Calculations on ordered InP0.2As0.6Sb0.2 (Imm2, orthorhombic) with r²SCAN yield a lowest optical phonon frequency at Γ (imaginary shown as negative) of 38.17 cm^-1, an average lattice thermal conductivity at room temperature of 12.95 W/mK and an orientation-averaged phonon thermal conductivity at room temperature for isotopically pure material of 12.98 W/mK.

With PBEsol, we obtain for MgRuNiAl (F-43m, cubic) a lowest optical phonon frequency at Γ (imaginary shown as negative) of 196.3 cm^-1, an electron-phonon mass enhancement parameter λ of 0.122 and a mean free path of electrons at room temperature of 22.67 nm.

With HSE06, we obtain for ordered Hf0.5Ti0.5Al (P4/mmm, tetragonal) (+3% [001]/[110] shear strain) a lowest optical phonon frequency at Γ (imaginary shown as negative) of 214.0 cm^-1.

With PBEsol, we obtain for Sc3O (P63/mcm, hexagonal) a lowest optical phonon frequency at Γ (imaginary shown as negative) of 164.8 cm^-1, a ρ_ph(300 K) in the ab plane of 51.61 μΩ·cm, a ρ_c (phonon-limited, 300 K) of 29.00 μΩ·cm, an electron-phonon mass enhancement parameter λ of 0.295 and a mean free path of electrons at room temperature of 3.813 nm.

With r²SCAN, we obtain for TaPt2 (Immm, orthorhombic) (under 12 GPa pressure) a lowest optical phonon frequency at Γ (imaginary shown as negative) of 117.7 cm^-1.

With optPBE-vdW, we obtain for ordered Mg0.5Cd0.5S0.5Te0.5 (P3m1, trigonal) (uniaxially strained by +1% along [0001], zero transverse strain) a lowest optical phonon frequency at Γ (imaginary shown as negative) of 40.18 cm^-1.

Calculations on Hg4SeTe3 (P3m1) with Stillinger-Weber (force field) yield a lowest optical phonon frequency at Γ (imaginary shown as negative) of 26.50 cm^-1.

With r²SCAN, we obtain for BaHOI (P63mc, hexagonal) (under 1.5 GPa pressure) a lowest optical phonon frequency at Γ (imaginary shown as negative) of 19.70 cm^-1, a one-third of the trace of the high-frequency dielectric tensor of 3.283, a static refractive index n(0) averaged over directions of 1.812 and a birefringence n_∥ − n_⊥ relative to the optic axis of 0.025.